Calculated properties

| compound | symmetry | functional | total-energy difference E − E(ordered Amm2) [meV atom⁻¹] |
|---|---|---|---|
| MgCd2ZnSe4 (magnesium cadmium zinc selenide) | Pm | PET-OMat-S (machine-learned potential) | 5.387 |